{"compound": "uncovered (110) face of tungsten", "system": "surface W atom (bonded to 10 W, and to C of the adsorbate; level with the adsorbate-free surface's top heavy atom; one of 2 alike) beside reacted AlMe3 (split into CH3Al (on W) and 2 × CH3 (on W)), coverage 0.88 per nm²", "method": "RPBE ΔSCF on r²SCAN+rVV10 geometries", "remark": "its lab check passed, but had no case like this; other products may be lower", "W 4f7/2 binding energy (referenced to the Fermi level, calibrated to one measured line) [eV]": 31.21, "tungsten 4f7/2 core-electron binding energy shift (ΔCEBE) from the same level in the substrate [eV]": -0.18}